Simulation summary

SevenNet-0 (machine-learned potential) predicts that tetragonal Nb2SrPbO6 [P4/mmm, No. 123] has a softest optical mode frequency at q = 0 (negative if unstable) of -28.25 cm⁻¹.

DFT-LDA gives tetragonal water [P4_2nm, No. 102] (+3.6% strain applied along the [001] axis) (remark: doubtful) a directional harmonic mean hole mass ⟨1/mh*⟩⁻¹ of 1.838 m_0.